Calculated properties

With r2SCAN meta-GGA, we obtain for VNb₂TaC₂ (space group Cm, monoclinic) a mean atomic volume of 13 Å3/atom.

Calculations on ZrNbC₂ (space group P4/nmm, tetragonal) with r2SCAN meta-GGA (remark: doubtful: it includes the strain energy of another functional's geometry) yield a ΔE_f of -0.9 eV/atom.